First-principles data

Crystal & Symmetry & Theory & Product of resistivity and electron mean free path along the least favourable axis [×10⁻¹⁶ Ω m²] & Transport spin polarization P$_t$ [%] \\
\hline
Fe3Pd & P4/mmm & r2SCAN & 10.7 & 67 \\